{"compound": "AgAuZnCl4 (silver gold zinc chloride)", "space_group": "I-4, no. 82", "method": "DFT-PBEsol", "m_h* (harmonic average over directions) [m_e]": 2.131, "Γ-point frequency of the computational cell's topmost phonon branch [1/cm]": 282.1}